{"compound": "zinc-blende GaP", "space_group": "F-43m", "system": "Mg on Ga's site next to interstitial H, charge -1, spin 1/2, about Cs symmetry, nucleus: Ga with 4 P at 2.37 to 2.49 Å, with the most spin", "method": "PBEsol on HSE06 geometries", "remark": "this charge is never the stable one", "spin density integrated over the atom's Voronoi cell [electrons]": 0.182}
{"compound": "gallium aluminum phosphide (GaAl3P4)", "space_group": "P-43m", "system": "Nb substituting for Al (NbAl), ordered phase of the alloy", "method": "r²SCAN with HSE06 band edges", "remark": "less sure for a partly filled d or f shell", "transition level ε(1+/2+) measured from the VBM [eV]": 0.40, "transition level ε(1+/2+) measured down from the CBM [eV]": 1.90, "transition level ε(0/1+) measured from the VBM [eV]": 1.02, "donor ionization energy (0/1+) [eV]": 1.28}
{"compound": "amorphous In-Ga-Zn oxide (In:Ga:Zn = 2:1:3)", "system": "O atom (neighbours Zn at 1.94 Å (which has 5 O), Zn at 1.95 Å (4 O), Zn at 1.98 Å (4 O), Ga at 2.24 Å (5 O)), defect-free, quenched sample 5, 1 eV broadening, energy scale calibrated to ZnO's measured peak", "method": "r²SCAN with half a core hole", "remark": "such values missed their lab check; a learned potential made the glass", "oxygen K-edge photoabsorption onset (defined by σ reaching 0.25 Mb) [eV]": 532.11, "normalized first moment of the O K-edge XAS spectrum over 528–548 eV [eV]": 538.84, "O K-edge XAS peak position (1st of 2 peaks) [eV]": 534.9, "energy of the 2nd of 2 maxima in the oxygen K-edge X-ray absorption spectrum [eV]": 542.7}
{"compound": "Be-doped rock-salt MgO (6 Be replacing Mg in 16 formula units)", "system": "one special quasirandom structure, stress-free geometry, space group P1, pseudocubic a ≤ b ≤ c, mechanically clamped single domain at 0 K", "method": "r²SCAN+rVV10 with PBEsol's Born charges and ε∞", "remark": "this method missed its lab check; the rock-salt cell is probably only metastable; the rock-salt cell is far from its ideal form; r2SCAN+rVV10 misses the rise in permittivity seen in real (Be,Mg)O films", "static permittivity ε_b": 15.6, "static k value in the c direction": 7.00}
{"compound": "wurtzite GaN", "space_group": "P63mc", "system": "Ir on Ga's site, in its lowest form at each charge", "method": "DD-r²SCAN", "remark": "not checked against measurements", "transition level ε(0/1+) measured from the VBM [eV]": 2.11, "pressure derivative of the (+1/0) level position above the valence-band maximum [meV/GPa]": 5, "pressure coefficient of the (+1/0) transition level relative to the conduction band, as depth below the CBM [meV/GPa]": 33}
{"compound": "amorphous In-Zn oxide (In:Zn = 5:1)", "system": "In atom (bonded to 5 O; 3.60 Å from the defect) at interstitial H (charge -1; as a hydroxyl; nearest metals Zn at 2.5 Å, In at 2.6 Å, In at 2.9 Å, In at 2.9 Å and In at 3.0 Å)", "method": "r²SCAN", "remark": "not checked against measurements; a learned potential made the glass; it may ionize in a larger cell; metals trap two of the electrons, and in HSE06 such forms are almost never as stable as charge +1; without the cell's charged background, about 0.2 eV higher per unit of positive charge; with the core hole its sign may differ", "In 1s binding energy shift in the initial-state approximation, relative to the In mean in the pristine film [eV]": -0.28, "defect-induced initial-state shift in the In 1s binding energy of the same atom [eV]": 0.03}
{"compound": "orthorhombic (Pca2_1) ZrO2(111) ferroelectric capacitor with Ru(0001) electrodes at zero bias", "system": "6 cation planes thick, hcp Ru strained to fit the film, abrupt single-domain model, polarization counted from cubic fluorite, with 1/2 O removed and 1/2 N added for each outermost cation at its top interface, polarized away from the top interface", "method": "PBEsol on r²SCAN+rVV10 geometries", "remark": "not checked against measurements", "E_z in the film (+z along the out-of-plane polarization) [MV/cm]": 1.8}
{"compound": "reaction AlCl2* + CuI* → AlCl2I* + Cu* on Al/Cu-terminated η2-CuAl(001) (axes b < c < a)", "method": "RPBE//rev-vdW-DF2", "remark": "this method puts whole depositions too far uphill", "energy of reaction with all species adsorbed separately [eV]": 0.20}